Simulation summary

formula; space group; case; method; result
rhombohedral scandium gallium aluminum oxide (ScGa₂AlO₆); R3; -; GGA-PBE; calculated smallest direct gap 4.245 eV
Fe2CoNiB2; Pma2; +1.5% biaxial strain in the (001) plane; GGA-PBEsol; "density of states within about 0.4 eV of the Fermi level 0.885 states/eV per atom; spin polarisation near the Fermi level -31.47 %; largest spin moment on one atom 1.826 μB; mean in-plane stress, positive in tension 5.827 GPa"
W2SSe3; C2/m; +3% biaxial strain in the (100) plane, other dimensions held; GFN1-xTB (tight binding); calculated smallest direct gap 1.622 eV
monoclinic In₄Ga₂P₃Sb₃; Cm; -0.8% biaxial strain in the (001) plane; GGA-PBEsol; "energy relative to the unstrained cell 1.071 meV/atom; mean in-plane stress, positive in tension -0.746 GPa"